Calculated properties

Crystal	Space group	Case	Method	Remark	Result
In–As bond cleavage in In(OH)₂(H₂O)-AsH₂ (a cluster model of InAs) by OH⁻ in aqueous solution	-	extra explicit H2O: 3, etchant: 1 mol/L, reaction type: hydrolysis	ωB97M-V/SMD//B3LYP-D4	this method missed its lab check; no saddle was found, so a constrained structure stands in for it; includes the metal's uptake of water; the metal may hold too few waters	electronic energy of the first transition state relative to the separated reactants (In-As breaks) -0.9 kJ/mol
H₂O₂-mediated oxidation of the SiGe model compound Si(GeH₃)₂(SiH₃)–H at the Si–H bond in water	-	1 M etchant, +3 explicit H2O, multi-step oxidation	r2SCAN-D4/SMD//B3LYP-D4	this method missed its lab check; the change with temperature is unreliable	log10 of the Eyring rate constant per bond (s⁻¹) at 80 °C and 1 M etchant -3.3
bis(N,N'-diisopropylacetamidinato)manganese adsorbed on hydroxylated α-Al2O3(0001), with 15.3 bridging OH per nm²	-	adsorbed as the whole molecule, 0.73 per square nanometre	r2SCAN+rVV10	-	smallest interatomic distance between non-bonded adsorbate H and surface H atoms 1.90 angstrom; largest change in Mn-N bond length on adsorption 0.033 angstrom
amorphous SiO₂ with 4.1×10¹⁴ OH/cm²	-	aniline adsorbed, surface cell area 1.45 nm²	transition-state theory on ωB97M-V//r2SCAN+rVV10	not checked against measurements; one patch of a glass that a learned potential made; the slab has a lower form	E_a(molecular desorption, 250 °C) in the Arrhenius rate law 1.06 eV; log10 of the molecular desorption rate constant in s⁻¹ at 150 °C 4.7; log10 of the molecular desorption rate constant in s⁻¹ at 250 °C 7.1; log10 of the molecular desorption rate constant in s⁻¹ at 350 °C 8.7; log10 of the molecular desorption rate constant in s⁻¹ at 450 °C 9.9
PdSbSe	P2₁3, #198	r2SCAN lattice parameters and atomic positions	LAK	-	ρ₀λ figure of merit in the constant-mean-free-path approximation 29.4 ×10⁻¹⁶ Ω m²
single Ir adatom at an A-type step on Ir(111) with Ag in every other edge site	-	-	DFT-PBEsol	the same calculation in r2SCAN+rVV10 missed its lab check on metal adatoms; the adatom is metastable, as it's lower once it enters or rearranges the surface; the added element's arrangement is assumed	step-foot adsorption energy, E_ads = E(slab+atom) − E(slab) − E(atom) -7.466 eV
OH-terminated a-MoO₃ (4.1 OH/nm²) as a model for molybdenum native oxide	-	reaction O-H* + MoCl5 → O-MoCl4* + HCl at a full inhibitor layer of ethanol (bound by EtOH + OH* → C2H5O* + H2O; 3.4 per nm²), less one molecule per cell,, 1.46 nm² surface unit cell, gas-phase pressure of 10 Pa	transition-state theory on r2SCAN+rVV10	not checked against measurements; a structure isn't fully relaxed; from a constrained structure, not a true saddle; its electronic state is in doubt; one patch of a glass that a learned potential made; the top may be a constrained point on the way into the layer; with estimated vibrations	Arrhenius activation energy at 400 °C, relative to the adsorbed state 0.83 eV; log10 of the first-order pre-exponential factor for reaction of the adsorbed species in s⁻¹ at 400 °C 13.9; log10 of the first-order rate constant for reaction of the adsorbed species, in s⁻¹, at 400 °C 7.7; log10 of the backward rate constant (s⁻¹) at 400 °C 12.5; log10 of the reactive sticking coefficient at 400 °C -0.1
gas-phase ion-pair formation e⁻ + ZrH(NHMe)3 → Zr(NHMe)3⁺ + H⁻ + e⁻	-	-	r2SCAN-D4//ωB97X-D3(BJ)	not checked against measurements	E_th (thermochemical, 0 K) 7.73 eV